Computed values

1. TlGaTeS (R3m): PBE+D3(BJ) lattice constant a 3.967 Å, lattice constant c 24.59 Å, density 6.448 g/cm³, mean distance to the nearest neighbour 2.604 Å, mean spacing of the layers 8.198 Å
2. GeSi2N4 (Pm), neutral N vacancy (site 2 of 8), 28-atom cell, from the pure elements: GGA-PBEsol defect formation energy 3.66 eV
3. rucklidgeite (PbBi2Te4) (R-3m): optB88-vdW hole mass (harmonic mean over directions) 0.157 m_e
4. InGa<sub>2</sub>Al<sub>2</sub>As<sub>5</sub> (R3m), (11-20) slab, 4.1-Å-thick slab: PET-MAD-S 1.6+D3(BJ) (machine-learned potential) surface energy 0.69 J/m2
5. HfTiSi<sub>2</sub> (Pmc2<sub>1</sub>), (0 1 0) slab, 15.3-Å-thick slab: vdW-DF-cx (remark: doubtful: it includes the strain energy of another functional's geometry) surface energy 2.79 J/m2
6. FeNiB (Fmmm), (1 1 0) slab, 7.1-Å-thick slab: GGA-PBEsol density of states within about 0.2 eV of the Fermi level 0.839 states/eV per atom, spin polarisation near the Fermi level -36.80 %, largest spin moment on one atom 2.697 μB
7. TiAlGa2O6 (R3): GGA-PBEsol energy of formation -2.41 eV/atom
8. MoCrS<sub>4</sub> (P-6m2), neutral vacancy on the sulfur sublattice (VS) (next to 3 Cr), supercell size: 24 atoms: r2SCAN+rVV10 (remark: doubtful: the cell isn't fully relaxed) net spin moment of the cell 8 μB, largest spin moment on one atom 2.023 μB